We ran DFT-r2SCAN on BiZrO4 [Cmmm] and found that its minimum Zr–O interatomic distance is 2.11 Å and its minimum Bi–O interatomic distance is 2.21 Å.